Simulation summary

SbB$_3$N$_4$ (space group Imm2) was studied in GFN1-xTB (tight binding), where its lowest optical phonon frequency at Γ (imaginary shown as negative) equals -131.7 cm^-1.